First-principles data

crystal & symmetry & system & functional & remark & result \\
\hline
polar Pca2_1 Hf$_{0.5}$Zr$_{0.5}$O$_2$(111) slab between the (0001) faces of two ruthenium electrodes shorted together & - & film of 6 cation layers, cation-ordered alloy, lattice-matched hcp Ru, sharp interfaces and one domain, cubic fluorite as the P = 0 reference, first metal plane of the top electrode made of Pt, P down, away from the top interface & LDA on r2SCAN+rVV10 geometries & the same calculation in HSE06 missed its lab check & electron barrier (interface that the polarization points away from) 1.98 eV; electron barrier (interface that the polarization points toward) 1.72 eV; hole barrier (interface that the polarization points away from) 1.98 eV; hole barrier (interface that the polarization points toward) 2.25 eV \\
F⁻ attack on SiH(SiH$_3$)(OH)–H (molecular model of silicon) in water with rupture of the Si–H bond & - & associative attack at 1 molar etchant, with 3 more water molecules included explicitly & ωB97M-V/SMD//B3LYP-D4 & this method missed its lab check & Gibbs energy of the reactant complex relative to the separated reactants (25 °C) 21.9 kJ/mol; Gibbs energy of the intermediate relative to the separated reactants (adduct, 25 °C) 30.4 kJ/mol; Gibbs energy of the second transition state relative to the separated reactants (Si-H breaks and 2 H transfers, 25 °C) 84.9 kJ/mol; Gibbs energy of the product complex relative to the separated reactants (25 °C) -43.6 kJ/mol \\
periclase (MgO) & - & vacancy–Ti complex ($\mathrm{Vac_{O}}$–$\mathrm{Ti_{Mg}}$), charge 0, spin 1, about C4v symmetry, nucleus: Ti with 5 O at 2.14 to 2.27 Å, part of the defect and with the most spin & PBEsol on HSE06 geometries & not checked against measurements & quadrupole coupling eQVzz/h of ⁴⁷Ti -26.1 MHz \\
Al(C2H5)Cl2 adsorbed on Al/Cu-terminated θ-CuAl2(101) & - & - & detailed balance with unit sticking on optB88-vdW//rev-vdW-DF2 & the same calculation in rev-vdW-DF2 missed its lab check on binding energies & log10 of the desorption rate constant in s⁻¹ (200 °C) 1.5; log10 of the desorption rate constant in s⁻¹ (300 °C) 4.2; log10 of the desorption rate constant in s⁻¹ (400 °C) 6.1 \\
dried amorphous SiO2, with strained, exposed Si and 1.4 free OH per nm² & - & N atom (bonded to 2 C and Zr; one of 3 alike) of intact adsorbed Zr(NEtMe)4, coverage 0.69 per nm² & r2SCAN on r2SCAN+rVV10 geometries & one small patch, and a learned potential made the glass; the surface is metastable, as it has a lower form; at best metastable, as a reacted form is lower & Bader charge of N (ground state) -1.30 e; Bader charge of N (with the core hole, counting its charge) -1.21 e; adsorbate's gain of Bader electrons with the core hole (which overstates the charge transfer) 0.10; range of the initial-state N 1s shifts over the like atoms (highest less lowest) 0.18 eV \\
unsupported (100) slab of rutile TiO$_2$ (space group P42/mnm) containing 6 cation layers & - & p(2×2), 1 × (3 O → 2 N) per face per 54 Å² cell & r2SCAN+rVV10 & not checked against measurements & surface energy (mean of both faces, relative to the crystal and free NH3 and H2O at 0 K) 2.65 J/m²; energy change from the bare film (per 3 O replaced by 2 N, taking up NH3 and giving off H2O, negative if favorable) 5.010 eV; magnitude of the difference between its faces' vacuum levels 0.05 eV; change in ionisation energy from the bare film (from the bulk band edge, mean of both faces) -0.31 eV \\
monoclinic HfO$_2$ & P2$_1$/c, no. 14 & Ti–Lu complex ($\mathrm{Ti_{Hf}}$–$\mathrm{Lu_{Hf}}$), minimum-energy configuration at every charge state & HSE06 & not checked against measurements & transition level above valence band (0/-1) 0.51 eV; pressure coefficient of the transition level's height above the valence band (0/-1) 6 meV/GPa; pressure coefficient of the transition level's depth below the conduction band (0/-1) -5 meV/GPa \\
bare GaN(10-10) & - & ordered monolayer of the amine C8H19N (R-NH2 → RNH2*, R = octyl), 4.06 molecules per nm², 2 per cell & optB88-vdW on rev-vdW-DF2 geometries & this kind of calculation missed its lab check; such changes were mostly too negative; protons moved, so the layer isn't quite the equation's product & change in work function on coating (the step in the vacuum level, with no band bending) -1.57 eV \\
4H-SiC & - & vacancy–S complex ($\mathrm{Vac_{Si}}$–$\mathrm{S_{C}}$), 4H polytype, charge +1, spin 3/2, on the hexagonal site of Si and the quasi-cubic site of C, about Cs symmetry, nucleus: S with 3 Si at 2.19 to 2.20 Å, part of the defect, 3.01 Å from the atom with the most spin & r2SCAN on HSE06 geometries & a state with opposed spins is lower; the ground state is unsure; the isotropic part lacks core polarization & isotropic ³³S hyperfine coupling a 30.0 MHz; axial ³³S hyperfine coupling b (A∥ = a + 2b) 2.52 MHz \\
amorphous indium gallium oxide with an atomic In:Ga ratio of 1:5 & - & In atom (bonded to 5 O and 1 H; to 6 O without the defect; 2.01 Å from the defect) at an O vacancy holding one H (charge +1; as H on metal; the missing O was bonded to 1 In and 2 Ga; nearest metals Ga at 2.0 Å, In at 2.1 Å, Ga at 3.0 Å, Ga at 3.1 Å and Ga at 3.6 Å) & r2SCAN & not checked against measurements; a learned potential made the glass; without the cell's charged background, about 0.2 eV higher per unit of positive charge; with the core hole its sign may differ & initial-state In 1s binding-energy shift (relative to its element's mean in the defect-free film) 0.79 eV; initial-state In 1s binding-energy shift (relative to the same atom without the defect) 0.64 eV \\
amorphous In-Ga-Zn-O (In:Ga:Zn = 2:1:1) & - & O atom (bonded to 3 In and 1 Zn; 3.39 Å from the defect) at an O vacancy holding two H (charge 0; as two H on metals; the missing O was bonded to 1 In, 2 Ga and 1 Zn; nearest metals Ga at 1.7 Å, Zn at 1.8 Å, In at 2.2 Å, Ga at 3.1 Å and In at 3.7 Å) & r2SCAN & not checked against measurements; a learned potential made the glass; with the core hole its sign may differ & initial-state O 1s binding-energy shift (relative to its element's mean in the defect-free film) -0.34 eV; initial-state O 1s binding-energy shift (relative to the same atom without the defect) -0.14 eV \\
N diffusion along the Σ7 (321)[-111] symmetric tilt grain boundary in bcc Ta & - & - & RPBE & the same calculation in r2SCAN missed its lab check & energy of the substitutional N above the most stable state of N there 1.34 eV; energy of the interstitial N above the most stable state of N there 0.00 eV \\
NbAl$_3$ intermetallic & I4/mmm, no. 139 & Ru diffusion via vacancies, initial Ru substitution on the Al sublattice with an Al vacancy, most stable pair places Ru on a Nb site, chemical-potential bounds set by the pure elements or zero vacancy formation energy, no other compounds considered & optB86b-vdW on r2SCAN geometries & the same calculation in r2SCAN missed its lab check; diffusion in real samples may be far faster & activation energy of diffusion with equilibrium vacancies (Nb-rich) 2.72 eV; activation energy of diffusion with equilibrium vacancies (Al-rich) 3.28 eV \\
aluminum-doped HfO$_2$ in the polar Pca2_1 phase, Al on 12.5% of cation sites with compensating V_O on 3.12% of O sites & - & (111)-oriented film at -2% epitaxial strain, biaxial, one Hf$_{28}$Al$_4$O$_{62}$ special quasirandom structure, uniform switching in which polar layers become spacers and vice versa & r2SCAN+rVV10 & a more distorted form of the stress-free polar phase is lower & volume per cation site (at the transition state) 32.31 Å³; calculated band gap (at the transition state) 4.52 eV \\
bare Mo(110) surface & - & C atom (bonded to O and S, and to 2 Mo of the surface) of intact adsorbed COS, adsorbed at an areal density of 0.89/nm² & r2SCAN ΔSCF on r2SCAN+rVV10 geometries & not checked against measurements; partly dissociated, with a bond stretched by over 18%; at best metastable, as a reacted form is lower & core-level C 1s binding-energy shift (relative to C bonded to O and S in gaseous COS, after adding the adsorbate-free surface's work function) -5.93 eV; initial-state part of the C 1s shift (relative to C bonded to O and S in gaseous COS, after adding the adsorbate-free surface's work function) -1.34 eV; final-state (screening) part of the C 1s shift (relative to C bonded to O and S in gaseous COS, after adding the adsorbate-free surface's work function) -4.59 eV \\
a-SiOCN containing 11 at.% H (Si$_{40}$O$_{40}$N$_{18}$C$_{10}$H$_{14}$ cell) & - & reaction Si-O + HBr → Si-Br + H-O of one molecule with one Si-O bond, for one 1.63 Å Si–O bond chosen for its low-energy transition state, attacked Si coordinated by 4 O, leaving O by 2 Si, Si–O–Si angle 144° & r2SCAN on r2SCAN+rVV10 geometries & barely checked against measurements; the glass is a bond-switching model; probably about 0.2 eV too low, to judge by coupled cluster on molecules & transition-state energy (relative to the free gas and the empty glass) 0.64 eV; activation barrier (from the molecule's lowest state beside the bond) 0.92 eV \\
clean (110) face of GaAs & - & reaction AsH3(g) → AsH2* + H* (dissociative adsorption; AsH2 goes to the Ga atom and H to the As atom) at two top atoms that face each other across a trough (bare Ga and bare As), surface supercell of 1.35 nm² & ωB97M-V//r2SCAN+rVV10 & r2SCAN+rVV10 missed its lab check on barriers & activation barrier (from the adsorbed state) 0.74 eV; transition-state energy (relative to the separated reactants) 0.07 eV; reverse barrier 0.49 eV \\
clean monoclinic ZrO$_2$(001) surface & - & surface O atom (bonded to H and 2 Zr; donating an H bond to O; 0.1 Å above the adsorbate-free surface's top heavy atom) beside reacted acetylacetone (enol) (split into C5H7O2 (on Zr) and H (on O)), adsorbed at an areal density of 0.93/nm² & PBEsol ΔSCF on r2SCAN+rVV10 geometries & its lab check passed, but had no case like this; the surface is metastable, as it has a lower form; other products may be lower & core-level O 1s binding energy (from the vacuum level of the adsorbate-free surface, calibrated to one measured line) 537.03 eV; core-level O 1s binding-energy shift (relative to the substrate's own line) 1.21 eV \\
Hf$_{0.5}$Zr$_{0.5}$O$_2$/SiO$_2$/Si(001) & - & Si atom (bonded to 3 O at 1.62 to 1.63 Å and 1 Si at 2.35 Å; 2.1 Å from the defect's centre; 0.8 Å into the amorphous SiO2 from the SiO2/Hf0.5Zr0.5O2 interface nearest the channel's lower face) at an O vacancy (charge 0; 0.8 Å into the amorphous SiO2 from the SiO2/Hf0.5Zr0.5O2 interface nearest the channel's lower face) in a stack & HSE06 ΔSCF & atoms' shifts narrowly missed their lab check; one small model of the interface; atoms move off their sites; the frozen core made Si's shifts 12% too large in test molecules & core-level Si 2p binding-energy shift (relative to the same atom without the defect) -1.41 eV \\
amorphous gallium zinc oxide with an atomic Ga:Zn ratio of 2:1 & - & O atom (bonded to 2 Ga and 2 Zn at 1.85 to 2.24 Å), defect-free, melt-quenched sample 5 & HSE06 on r2SCAN geometries & such values missed their lab check; a learned potential made the glass & quadrupole coupling C_Q of ¹⁷O 2.82 MHz \\
solid NiF$_2$ & P42/mnm & etch reaction NiF2(s) + PMe3(g) → NiF2(PMe3)(g) & RPBE//r2SCAN+rVV10 & only r2SCAN+rVV10 has a lab check's verdict; a structure isn't fully relaxed; another spin state is close in energy & overall reaction energy per atom removed 0.23 eV \\
amorphous indium gallium oxide with an atomic In:Ga ratio of 2:1 & - & In atom (bonded to 6 O at 2.11 to 2.25 Å), defect-free, melt-quenched sample 6 & HSE06 on r2SCAN geometries & such values missed their lab check, which had only other elements; a learned potential made the glass & quadrupole coupling C_Q of ¹¹⁵In 46 MHz \\
Si-I & - & Zn–Sn complex ($\mathrm{Zn_{Si}}$–$\mathrm{Sn_{Si}}$), total magnetic moment 0 μB for q = 0 and 1 μB for q = -1 & DD-r2SCAN & such values missed their lab check & vertical emission energy if radiative (electron capture at charge 0) 0.64 eV; vertical photoionization energy (electron release from charge -1) 0.83 eV; vertical emission energy if radiative (hole capture at charge -1) 0.32 eV; vertical photoionization energy (hole release from charge 0) 0.50 eV \\
penetration of atomic oxygen into the scandium-terminated (010) surface of ScSi & - & axes c < a < b, the most weakly bound atom of an adsorbed layer of 5.2 O atoms/nm² (3 per cell), with the others left on the surface, from its most stable site up to 2.15 Å deep to that 2.15 to 4.3 Å deep & rev-vdW-DF2 + harmonic transition-state theory & not checked against measurements; rough, as the saddle is mainly a motion of other atoms; the saddle leads to a state with a displaced host atom & log10 of the rate constant in s⁻¹ (200 °C) 4.2; log10 of the rate constant in s⁻¹ (300 °C) 5.8; log10 of the rate constant in s⁻¹ (400 °C) 6.9 \\